Simulation summary

compound, symmetry, system, functional, remark, result
rhombohedral BaTiO3, R3m, "Cr substituting for Ti, 25% Cr", PBEsol+SOC, -, total spin moment per cell 2 μB; maximum local spin moment 1.786 μB; largest orbital moment magnitude on any atom 0.090 μB
LaSc2Rh9, C2/m, -, WC, doubtful: it includes the strain energy of another functional's geometry, E_f -0.51 eV per atom
NdNi2P2, I4/mmm, "Ca substituting for Nd, 1 in 5", r2SCAN, doubtful: it includes the strain energy of another functional's geometry, substitution energy 0.63 eV
chalcopyrite MgSiP2, I-42d, "Zn substituting for Si, 1 in 16", r2SCAN, -, length of lattice vector a 5.744 Å; c 10.15 Å; mean dopant-site bond length (CN = 4) 2.351 Å; ΔV/V (per-atom volumes) 0.336 %
CdZnHg2STe3, Amm2, -, BEEF-vdW, -, S-wave velocity of the polycrystalline material 1.478 km s⁻¹; θD^el 153.7 K
WV2O6, P42/mnm, "(001) surface, 12.9 Å film", HSE06, doubtful, E_vac − E_CBM 3.27 eV
SrZnSb2 (001) surface, Pnma, film thickness 11.0 Å, PET-OMAD-S (machine-learned potential), -, surface formation energy 0.60 J/m2
Fr2AgInCl6, Fm-3m, "neutral Cl vacancy, 40-atom cell, μi = μi(pure element)", PBEsol, -, defect formation energy 2.42 eV